First-principles data

In4B2As3Sb3 in #5 was studied in r²SCAN, where its volume equals 25.3 Å³/atom.